DFT results

Na₅Li₃O₄ [P-43m, #215] by PBEsol+D3(BJ) (remark: doubtful: the cell and its end members may not have kept one structure) → mixing energy relative to Li₂O and Na₂O in the Fm-3m structure 109.0 meV/atom